Simulation summary

[r²SCAN] Au3TiZn2(110) slab (P4/mmm, #123), film thickness 8.6 Å: average nearest-neighbour interatomic distance = 2.692 Å, geometric slab thickness excluding atomic radii = 6.667 Å, closest atom–atom distance = 2.645 Å
[GGA-PBEsol] Ta7Mo (I4/mmm), (100) surface, 6.9 Å film: specific surface energy = 2.70 J/m^2
[GGA-PBEsol] MoRu2Al (P4/mmm): bulk modulus B_0 = 263 GPa
[rVV10] Se3TeTiZr (P3m1, #156), substitutional Hf on the Ti site (Hf(Ti)), 1/4 substitution: substitution energy E_sub = -0.40 eV
[HSE] Zr5Mo (P4/mmm), (101) surface, 6.4 Å film (remark: doubtful: it includes the strain energy of another functional's geometry): specific surface energy = 1.83 J/m^2
[DFT-LDA] B6NbTa2 (P-31m, #162), substitutional Pb on the Ta site (Pb(Ta)), 1/6 substitution (remark: doubtful: it includes the strain energy of another functional's geometry): substitution energy E_sub = 8.15 eV
[GGA-PBEsol] La3Mg3PdPt2 (P-62m, #189): DOS within ~0.2 eV of E_F = 0.724 states/eV per atom, G_H = 27.55 GPa, Young's modulus (Voigt–Reuss–Hill average) = 73.66 GPa, elastic tensor component C11 = 103.1 GPa, elastic tensor component C12 = 51.60 GPa, elastic tensor component C13 = 65.47 GPa
[r²SCAN] TaVSi (P4/nmm), (100) surface, 12.3 Å film: specific surface energy = 2.95 J/m^2
[HISS] AuPd8Zn2(001) slab (C2/m, #12), film thickness 11.8 Å (remark: doubtful: it includes the strain energy of another functional's geometry): specific surface energy = 1.55 J/m^2
[HISS] BaHfSe3 (Cmcm, #63): theoretical lowest direct bandgap = 1.555 eV
[GGA-PBEsol] AuPtTi (P4/nmm, #129): DOS within ~0.2 eV of E_F = 0.426 states/eV per atom, G_H = 51.82 GPa, Young's modulus (Voigt–Reuss–Hill average) = 143.1 GPa, elastic tensor component C11 = 226.7 GPa, elastic tensor component C12 = 213.2 GPa, elastic tensor component C13 = 148.4 GPa
[HISS] La2O6PtZn(010) slab (P21/c, #14), film thickness 5.7 Å (remark: doubtful: it includes the strain energy of another functional's geometry): specific surface energy = 1.79 J/m^2
[GGA-PBEsol] Heusler DyPd2Sn(110) slab, film thickness 7.1 Å (remark: doubtful): magnetic moment per atom = 1.19 μ_B/atom
[r²SCAN] α-copper indium selenide, substitutional Co on the In site (Co(In)), 1/10 substitution: a-axis length = 5.768 Å, cell parameter along the c axis = 11.60 Å, average nearest-neighbor distance at the 4-coordinate dopant site = 2.413 Å, relative change in volume per atom = -1.785 %
[r²SCAN] Ba3Ge4Pd2 (C2/m, #12): a-axis length = 12.68 Å, b-axis length = 4.227 Å, cell parameter along the c axis = 9.166 Å, crystal density = 6.214 g/cm³, average nearest-neighbour interatomic distance = 2.815 Å, lattice parameter β (conventional cell) = 95.25 °
[GGA-PBEsol] AuTlS2 (P4/mbm): volume = 23.9 Å^3/atom